Calculated properties

r2SCAN run on Al in Fm-3m, (111) cleavage with P replacing Al atoms at the fracture plane, P coverage 3.63 atoms nm⁻² or 1 per 4 primitive 1×1 cells, no net cell charge, cleavage through a 2.30 Å interlayer gap finished: energy per unit area to pull the two half-crystals rigidly apart by 0.25 Å = 0.131 J/m², energy per unit area to pull the two half-crystals rigidly apart by 0.45 Å = 0.348 J/m², energy per unit area to pull the two half-crystals rigidly apart by 0.5 Å = 0.407 J/m², energy per unit area to pull the two half-crystals rigidly apart by 0.65 Å = 0.579 J/m², energy per unit area to pull the two half-crystals rigidly apart by 0.9 Å = 0.833 J/m², energy per unit area to pull the two half-crystals rigidly apart by 1.4 Å = 1.197 J/m²